First-principles data

- rutile GeO2, N_O–Va_O, charge 0, spin 1/2, about C2v symmetry, nucleus: Ge with 6 O at 1.87 to 1.92 Å, 5.33 Å from the atom with the most spin, mean of 4 alike: r2SCAN on HSE06 geometries (remark: this charge is never the stable one) quadrupole coupling eQVzz/h of ⁷³Ge 17.5 MHz, net spin on the atom (in its Voronoi cell) 0.003 electrons
- α-quartz SiO2 in P3221, Ge on Si's site next to interstitial Na, charge 0, spin 1/2, about C1 symmetry, nucleus: Ge with 4 O at 1.82 to 1.91 Å, part of the defect and with the most spin: HSE06 (remark: this charge is never the stable one) quadrupole coupling eQVzz/h of ⁷³Ge -45.4 MHz, field-gradient asymmetry η 0.05, net spin on the atom (in its Voronoi cell) 0.511 electrons, net s spin on the atom (in its PAW sphere) 0.212 electrons, net p spin on the atom (in its PAW sphere) 0.115 electrons, net d spin on the atom (in its PAW sphere) 0.018 electrons
- hexagonal La2O3 in P-3m1, F on O's site next to Ge on La's site, charge +1, spin 1/2, on the O site with 6 La at a mean 2.73 Å, about Cs symmetry, nucleus: Ge with 4 O at 1.88 to 1.93 Å, part of the defect and with the most spin: r2SCAN on HSE06 geometries (remark: this charge is never the stable one) quadrupole coupling eQVzz/h of ⁷³Ge 24.5 MHz, net spin on the atom (in its Voronoi cell) 0.420 electrons
- AlN, Ge_Al–Si_Al, charge +1, spin 1/2, about Cs symmetry, nucleus: Ge with 4 N at 1.93 to 2.24 Å, part of the defect and with the most spin: HSE06 (remark: this charge is never the stable one) quadrupole coupling eQVzz/h of ⁷³Ge 19.1 MHz, field-gradient asymmetry η 0.69, net spin on the atom (in its Voronoi cell) 0.316 electrons, net s spin on the atom (in its PAW sphere) 0.191 electrons, net p spin on the atom (in its PAW sphere) 0.069 electrons, net d spin on the atom (in its PAW sphere) 0.001 electrons
- baddeleyite (O2Zr), Ge_Zr–Ta_Zr, charge 0, spin 1/2, about C1 symmetry, nucleus: Ge with 3 O at 1.84 to 1.86 Å, part of the defect and with the most spin: DD-PBE0 on HSE06 geometries (remark: this charge is never the stable one) quadrupole coupling eQVzz/h of ⁷³Ge 29.7 MHz, net spin on the atom (in its Voronoi cell) 0.478 electrons
- C in Fd-3m, Ge_C–Mg_C, charge -1, spin 1/2, about Cs symmetry, nucleus: Ge with 4 C at 1.86 to 2.01 Å and 1 Mg at 2.25 Å, part of the defect, 2.01 Å from the atom with the most spin: HSE06 quadrupole coupling eQVzz/h of ⁷³Ge -40.3 MHz, field-gradient asymmetry η 0.37, net spin on the atom (in its Voronoi cell) 0.014 electrons, net s spin on the atom (in its PAW sphere) 0.003 electrons, net p spin on the atom (in its PAW sphere) 0.004 electrons, net d spin on the atom (in its PAW sphere) 0.006 electrons